Simulation summary

With DFT (PBEsol), we obtain for the (010) surface plane of ScRh6Ga5 (space group Cmmm, no. 65) (thickness t = 19.2 Å) a vacuum work function of 5.01 eV.
Calculations on the (001) surface plane of RuCo2Ni2 (space group C2/m, no. 12) (thickness t = 10.6 Å) with r2SCAN meta-GGA yield a vacuum work function of 4.32 eV.
With DFT (PBEsol), we obtain for the (110) surface plane of Zr2Sn (space group I4/mmm, no. 139) (thickness t = 13.1 Å) a vacuum work function of 4.14 eV.
With SCAN+rVV10, we obtain for a (010) film of RuCuO4 (about 9 Å thick ({100} on the underlying tetragonal axes), with Se for the outermost O) a vacuum work function of 5.82 eV.
Calculations on the (001) surface plane of TiNb5Mo6 (space group Immm, no. 71) (thickness t = 13.5 Å) with HSE06 hybrid DFT yield a vacuum work function of 4.65 eV.
Calculations on a (10-10)-cut slab of Ca2Ag (~7 Å thick, outermost Ca replaced by La) with HSEsol yield a vacuum work function of 2.81 eV.
With DFT (PBEsol), we obtain for a (001)-cut slab of ordered Mg2In2.5Ga0.5 (≈14-Å-thick layer with the outermost In substituted by Al, indices in the ordered crystal's lattice basis) a vacuum work function of 3.87 eV.
Calculations on a sheet of Si2Te3 with DFT (PBEsol) (remark: doubtful) yield a vacuum work function of 4.65 eV.
Calculations on the (001) surface plane of CaPtGa2 (space group Cmcm, no. 63) (thickness t = 6.9 Å) with BEEF-vdW yield a vacuum work function of 4.01 eV.
Calculations on the (10-11) surface plane of Fe5Co2 (space group R-3m, no. 166) (thickness t = 10.1 Å) with r2SCAN meta-GGA yield a vacuum work function of 4.16 eV.
With HISS, we obtain for a two-dimensional (2D) nanosheet of Ta2WMo2S10 (space group Cm, no. 8) (2-layer-thick film) a vacuum work function of 6.25 eV.
With r²SCAN+D3(BJ)-ATM, we obtain for the (110) surface plane of Zr3Zn4In2 (space group C2/m, no. 12) (thickness t = 7.9 Å) a vacuum work function of 4.25 eV.
Calculations on the (11-20) surface plane of Ru3Co2Ni (space group P3m1, no. 156) (thickness t = 3.9 Å) with r2SCAN meta-GGA yield a vacuum work function of 4.38 eV.
Calculations on the (110) surface plane of MgNi2Al (space group Fm-3m, no. 225) (thickness t = 8.3 Å) with DFT-LDA yield a vacuum work function of 4.20 eV.
With DFT-LDA, we obtain for the (110) surface of ScAgZn2 (space group Fm-3m) (13.5 Å film) a vacuum work function of 4.21 eV.
With HSE12s, we obtain for the (110) surface plane of Y2RuCo (space group Fm-3m, no. 225) (thickness t = 7.1 Å) (remark: doubtful) a vacuum work function of 3.46 eV.